First-principles data

r2SCAN meta-GGA run on Sc2Ni12As7 (space group P-6, no. 174) finished: mean Bader basin volume (Sc) = 11.1 Å³, mean Bader basin volume (Ni) = 11.4 Å³, mean Bader basin volume (As) = 16.5 Å³
r2SCAN+rVV10 run on C2H3CuN4S (space group P21/c) finished: mean Bader basin volume (Cu) = 13.5 Å³, mean Bader basin volume (C) = 8.4 Å³, mean Bader basin volume (N) = 11.6 Å³, mean Bader basin volume (H) = 6.0 Å³, mean Bader basin volume (S) = 21.7 Å³
r2SCAN+rVV10 run on Cs2ZrSe3 (space group Cmcm, no. 63) finished: mean Bader basin volume (Cs) = 40.0 Å³, mean Bader basin volume (Zr) = 14.9 Å³, mean Bader basin volume (Se) = 42.0 Å³
r2SCAN meta-GGA run on Na3Ba2B6O12F (space group P63/m, no. 176) finished: mean Bader basin volume (Na) = 8.5 Å³, mean Bader basin volume (Ba) = 23.7 Å³, mean Bader basin volume (B) = 1.6 Å³, mean Bader basin volume (O) = 16.4 Å³, mean Bader basin volume (F) = 15.7 Å³
r2SCAN meta-GGA run on SrBi2ScO6 (space group R3, no. 146) finished: mean Bader basin volume (Sr) = 16.8 Å³, mean Bader basin volume (Bi) = 17.7 Å³, mean Bader basin volume (Sc) = 8.9 Å³, mean Bader basin volume (O) = 15.1 Å³
r2SCAN meta-GGA run on Ti2MnPt2CuGa2 (space group P-4m2) finished: mean Bader basin volume (Ti) = 9.7 Å³, mean Bader basin volume (Mn) = 12.7 Å³, mean Bader basin volume (Pt) = 22.0 Å³, mean Bader basin volume (Cu) = 13.3 Å³, mean Bader basin volume (Ga) = 13.3 Å³
r2SCAN meta-GGA run on Ba2In17 (space group R-3m, no. 166) finished: mean Bader basin volume (Ba) = 30.8 Å³, mean Bader basin volume (In) = 28.3 Å³
r2SCAN meta-GGA run on Ta2Ni9Cu (space group P4/mmm, no. 123) finished: mean Bader basin volume (Ta) = 12.2 Å³, mean Bader basin volume (Ni) = 11.5 Å³, mean Bader basin volume (Cu) = 10.9 Å³
r2SCAN meta-GGA run on Rh2VAl (space group I4/mmm) finished: mean Bader basin volume (Rh) = 19.4 Å³, mean Bader basin volume (V) = 9.5 Å³, mean Bader basin volume (Al) = 5.9 Å³
r2SCAN+rVV10 run on SrP2S6 (space group C2/c) finished: mean Bader basin volume (Sr) = 20.1 Å³, mean Bader basin volume (P) = 10.3 Å³, mean Bader basin volume (S) = 29.9 Å³
r2SCAN+rVV10 run on Sr2AsH (space group P21/c) finished: mean Bader basin volume (Sr) = 20.9 Å³, mean Bader basin volume (As) = 45.9 Å³, mean Bader basin volume (H) = 15.3 Å³
r2SCAN+rVV10 run on BaSrPt (space group C2/m) finished: mean Bader basin volume (Ba) = 40.0 Å³, mean Bader basin volume (Sr) = 39.0 Å³, mean Bader basin volume (Pt) = 45.0 Å³
r2SCAN meta-GGA run on BaAu2Si2 (space group Fddd, no. 70) finished: mean Bader basin volume (Ba) = 26.6 Å³, mean Bader basin volume (Au) = 27.4 Å³, mean Bader basin volume (Si) = 16.8 Å³
r2SCAN+U run on Cs2Fe2O(PO4)2 (space group P-1, no. 2) finished: mean Bader basin volume (Cs) = 37.1 Å³, mean Bader basin volume (Fe) = 9.7 Å³, mean Bader basin volume (P) = 2.9 Å³, mean Bader basin volume (O) = 17.8 Å³
r2SCAN meta-GGA run on ThCoSn (space group P-62m) finished: mean Bader basin volume (Th) = 22.8 Å³, mean Bader basin volume (Co) = 17.3 Å³, mean Bader basin volume (Sn) = 22.9 Å³
r2SCAN meta-GGA run on La2IrPtZn (space group P4/nmm, no. 129) finished: mean Bader basin volume (La) = 22.3 Å³, mean Bader basin volume (Ir) = 31.6 Å³, mean Bader basin volume (Pt) = 29.0 Å³, mean Bader basin volume (Zn) = 14.1 Å³
r2SCAN meta-GGA run on Sr4Pd2In3 (space group C2/m, no. 12) finished: mean Bader basin volume (Sr) = 24.9 Å³, mean Bader basin volume (Pd) = 29.8 Å³, mean Bader basin volume (In) = 39.0 Å³
r2SCAN meta-GGA run on Ta3S2 (space group Aem2) finished: mean Bader basin volume (Ta) = 16.3 Å³, mean Bader basin volume (S) = 21.3 Å³
r2SCAN meta-GGA run on BaMg2PtSi (space group I4mm) finished: mean Bader basin volume (Ba) = 26.4 Å³, mean Bader basin volume (Mg) = 7.5 Å³, mean Bader basin volume (Pt) = 40.0 Å³, mean Bader basin volume (Si) = 35.9 Å³
r2SCAN+rVV10 run on Cs3Er2I9 (space group P63/mmc) finished: mean Bader basin volume (Cs) = 42.6 Å³, mean Bader basin volume (Er) = 16.1 Å³, mean Bader basin volume (I) = 51.9 Å³
r2SCAN meta-GGA run on Zn8Al (space group I4/mmm) finished: mean Bader basin volume (Zn) = 14.8 Å³, mean Bader basin volume (Al) = 12.5 Å³
r2SCAN+rVV10 run on K6H4S (space group Cmcm, no. 63) finished: mean Bader basin volume (K) = 24.1 Å³, mean Bader basin volume (H) = 21.2 Å³, mean Bader basin volume (S) = 43.9 Å³
r2SCAN meta-GGA run on Li3Zn2Sn4 (space group P63/mmc) finished: mean Bader basin volume (Li) = 4.0 Å³, mean Bader basin volume (Zn) = 21.4 Å³, mean Bader basin volume (Sn) = 35.0 Å³
r2SCAN+rVV10 run on La6Mg2ON (space group Fm-3m, no. 225) finished: mean Bader basin volume (La) = 29.6 Å³, mean Bader basin volume (Mg) = 32.2 Å³, mean Bader basin volume (O) = 13.3 Å³, mean Bader basin volume (N) = 14.7 Å³